First-principles data

compound  system  theory  remark  principal ¹¹B hyperfine coupling constant of smallest magnitude [MHz]  principal ¹¹B hyperfine coupling constant with the second-largest absolute value [MHz]  largest-magnitude principal value of the ¹¹B hyperfine tensor [MHz]  core spin-polarisation contribution to the ¹¹B Fermi contact term [MHz]
c-BN  nitrogen–boron divacancy, charge +2, spin 1, about C3v symmetry, nucleus: B with 4 N at 1.53 to 1.58 Å, 1.53 Å from the atom with the most spin, mean of 3 alike  HSE  in a test radical the isotropic part was over 25% off the all-electron value  -5.99  -8.97  -9.72  0.90